| crystal | system | method | remark | result |
|---|---|---|---|---|
| amorphous oxide with a metal composition of In:Ga:Zn = 4:1:1 | O atom (neighbours Zn at 1.94 Å (which has 5 O), In at 2.10 Å (6 O), In at 2.19 Å (6 O), In at 2.27 Å (6 O)), quenched, defect-free, sample ID 4, 1 eV broadening applied, energy calibrant: measured ZnO peak | r2SCAN with a full core hole | not checked against measurements; a learned potential made the glass | peak cross-section of the O K-edge absorption (1st of 2 peaks) 0.85 Mb; peak cross-section of the O K-edge absorption (2nd of 2 peaks) 0.98 Mb |
| amorphous InGaZnO4 with a low mass density of 4.75 g cm⁻³ | O atom (neighbours Ga at 1.82 Å (which has 4 O), Zn at 1.95 Å (4 O), In at 2.08 Å (5 O)), quenched, defect-free, sample ID 4, 1 eV broadening applied, energy calibrant: measured ZnO peak | r2SCAN with a full core hole | not checked against measurements; a learned potential made the glass | peak cross-section of the O K-edge absorption (1st of 3 peaks) 1.04 Mb; peak cross-section of the O K-edge absorption (2nd of 3 peaks) 0.73 Mb; peak cross-section of the O K-edge absorption (3rd of 3 peaks) 0.55 Mb |
| amorphous indium gallium oxide with an atomic In:Ga ratio of 1:1 | O atom (neighbours Ga at 1.83 Å (which has 4 O), Ga at 1.83 Å (4 O), In at 2.11 Å (6 O)), quenched, defect-free, sample ID 1, 1 eV broadening applied, energy calibrant: measured ZnO peak | r2SCAN with half a core hole | not checked against measurements; a learned potential made the glass | peak cross-section of the O K-edge absorption (the only peak) 1.60 Mb |
| amorphous Ga2O3 | O atom (of a hydroxyl; neighbours Ga at 1.89 Å (which has 4 O), Ga at 1.99 Å (5 O); H at 0.985 Å; 0.98 Å from the defect) at interstitial H (charge +1; as a hydroxyl; nearest metals Ga at 2.4 Å, Ga at 2.5 Å, Ga at 2.8 Å, Ga at 3.3 Å and Ga at 3.3 Å), 1 eV broadening, energy scale calibrated to ZnO's measured peak | r2SCAN with half a core hole | not checked against measurements; a learned potential made the glass; includes a lasting rearrangement of the glass | peak cross-section of the O K-edge absorption (the only peak) 1.65 Mb |
| amorphous oxide with a metal composition of In:Ga:Zn = 4:2:3 | mean spectrum of 8 random O atoms, quenched, defect-free, sample ID 4, 1 eV broadening applied, energy calibrant: measured ZnO peak | r2SCAN with a full core hole | not checked against measurements; a learned potential made the glass | peak cross-section of the O K-edge absorption (the only peak) 0.84 Mb |
| amorphous oxide with a metal composition of In:Ga:Zn = 3:1:1 | O atom (neighbours In at 2.12 Å (which has 6 O), In at 2.14 Å (6 O), In at 2.18 Å (5 O), In at 2.28 Å (4 O); 3.66 Å from the defect) at an O vacancy (charge 0; the missing O was bonded to 3 In; nearest metals In at 1.7 Å, In at 2.0 Å, In at 2.6 Å, Zn at 3.3 Å and In at 3.6 Å), broadened by 1 eV, energy scale aligned to the experimental peak of ZnO | LAK with a full core hole on r2SCAN geometries | not checked against measurements; a learned potential made the glass | peak cross-section of the O K-edge absorption (1st of 3 peaks) 0.91 Mb; peak cross-section of the O K-edge absorption (2nd of 3 peaks) 0.68 Mb; peak cross-section of the O K-edge absorption (3rd of 3 peaks) 0.36 Mb |
| amorphous oxide with a metal composition of In:Ga:Zn = 1:1:4 | O atom (of a hydroxyl; neighbours Zn at 2.05 Å (which has 4 O), Zn at 2.05 Å (4 O), Zn at 2.15 Å (4 O); H at 0.987 Å; 0.99 Å from the defect) at interstitial H (charge +1; as a hydroxyl; nearest metals Zn at 2.5 Å, Zn at 2.5 Å, Zn at 2.6 Å, Zn at 2.7 Å and Ga at 3.2 Å), broadened by 1 eV, energy scale aligned to the experimental peak of ZnO | r2SCAN with a full core hole | not checked against measurements; a learned potential made the glass | peak cross-section of the O K-edge absorption (1st of 3 peaks) 1.27 Mb; peak cross-section of the O K-edge absorption (2nd of 3 peaks) 1.52 Mb; peak cross-section of the O K-edge absorption (3rd of 3 peaks) 0.44 Mb |
| amorphous oxide with a metal composition of In:Ga:Zn = 5:1:3 | O atom (neighbours Ga at 1.84 Å (which has 4 O), Zn at 1.94 Å (4 O), In at 2.08 Å (5 O); 3.46 Å from the defect) at an O vacancy (charge +2; the missing O was bonded to 3 In and 1 Zn; nearest metals Zn at 2.1 Å, In at 2.5 Å, In at 2.8 Å, In at 2.9 Å and Zn at 3.2 Å), broadened by 1 eV, energy scale aligned to the experimental peak of ZnO | r2SCAN with half a core hole | not checked against measurements; a learned potential made the glass; includes a lasting rearrangement of the glass | peak cross-section of the O K-edge absorption (1st of 2 peaks) 1.27 Mb; peak cross-section of the O K-edge absorption (2nd of 2 peaks) 0.44 Mb |
| amorphous oxide with a metal composition of In:Ga:Zn = 1:3:6 | O atom (neighbours Ga at 1.84 Å (which has 4 O), Zn at 1.93 Å (4 O), Zn at 1.97 Å (4 O), Zn at 2.39 Å (5 O)), quenched, defect-free, sample ID 1, 1 eV broadening applied, energy calibrant: measured ZnO peak | r2SCAN with half a core hole | not checked against measurements; a learned potential made the glass | peak cross-section of the O K-edge absorption (1st of 2 peaks) 1.18 Mb; peak cross-section of the O K-edge absorption (2nd of 2 peaks) 1.10 Mb |
| amorphous oxide with a metal composition of In:Ga:Zn = 5:1:6 | O atom (neighbours Ga at 1.86 Å (which has 4 O), Zn at 1.99 Å (4 O), Zn at 1.99 Å (4 O), In at 2.24 Å (6 O)), quenched, defect-free, sample ID 3, 1 eV broadening applied, energy calibrant: measured ZnO peak | LAK with a full core hole on r2SCAN geometries | not checked against measurements; a learned potential made the glass | peak cross-section of the O K-edge absorption (1st of 3 peaks) 0.92 Mb; peak cross-section of the O K-edge absorption (2nd of 3 peaks) 0.87 Mb; peak cross-section of the O K-edge absorption (3rd of 3 peaks) 0.41 Mb |
| amorphous oxide with a metal composition of In:Ga:Zn = 1:1:2 | O atom (neighbours Zn at 1.91 Å (which has 4 O), Zn at 1.98 Å (4 O), In at 2.04 Å (4 O), In at 2.32 Å (6 O)), quenched, defect-free, sample ID 4, 1 eV broadening applied, energy calibrant: measured ZnO peak | r2SCAN with a full core hole | not checked against measurements; a learned potential made the glass | peak cross-section of the O K-edge absorption (1st of 3 peaks) 0.89 Mb; peak cross-section of the O K-edge absorption (2nd of 3 peaks) 0.96 Mb; peak cross-section of the O K-edge absorption (3rd of 3 peaks) 0.51 Mb |
| amorphous oxide with a metal composition of In:Ga:Zn = 2:2:1 | O atom (of a hydroxyl; neighbours Ga at 1.89 Å (which has 4 O), Zn at 2.15 Å (5 O); H at 0.967 Å; 0.97 Å from the defect) at interstitial H (charge +1; as a hydroxyl; nearest metals Ga at 2.3 Å, Zn at 2.6 Å, Ga at 2.9 Å, In at 3.1 Å and Ga at 3.2 Å), broadened by 1 eV, energy scale aligned to the experimental peak of ZnO | r2SCAN with half a core hole | not checked against measurements; a learned potential made the glass; includes a lasting rearrangement of the glass | peak cross-section of the O K-edge absorption (1st of 2 peaks) 1.33 Mb; peak cross-section of the O K-edge absorption (2nd of 2 peaks) 1.03 Mb |
| amorphous oxide with a metal composition of In:Ga:Zn = 1:3:2 | O atom (neighbours Ga at 1.92 Å (which has 4 O), Ga at 1.93 Å (4 O), In at 2.14 Å (5 O); 2.51 Å from the defect) at an O vacancy (charge +2; the missing O was bonded to 1 In and 3 Ga; nearest metals Ga at 2.2 Å, In at 2.3 Å, Ga at 2.5 Å, Ga at 2.6 Å and Ga at 3.0 Å), broadened by 1 eV, energy scale aligned to the experimental peak of ZnO | LAK with a full core hole on r2SCAN geometries | not checked against measurements; a learned potential made the glass | peak cross-section of the O K-edge absorption (1st of 4 peaks) 1.24 Mb; peak cross-section of the O K-edge absorption (2nd of 4 peaks) 0.72 Mb; peak cross-section of the O K-edge absorption (3rd of 4 peaks) 0.40 Mb; peak cross-section of the O K-edge absorption (4th of 4 peaks) 0.40 Mb |
| amorphous indium gallium oxide with an atomic In:Ga ratio of 3:1 | O atom (neighbours Ga at 1.80 Å (which has 4 O), In at 2.16 Å (6 O), In at 2.18 Å (5 O); 2.98 Å from the defect) at an O vacancy (charge +2; the missing O was bonded to 2 In and 1 Ga; nearest metals In at 2.5 Å, In at 2.6 Å, Ga at 2.9 Å, Ga at 3.1 Å and In at 3.5 Å), broadened by 1 eV, energy scale aligned to the experimental peak of ZnO | r2SCAN with half a core hole | not checked against measurements; a learned potential made the glass | peak cross-section of the O K-edge absorption (1st of 4 peaks) 0.97 Mb; peak cross-section of the O K-edge absorption (2nd of 4 peaks) 0.82 Mb; peak cross-section of the O K-edge absorption (3rd of 4 peaks) 0.91 Mb; peak cross-section of the O K-edge absorption (4th of 4 peaks) 0.93 Mb |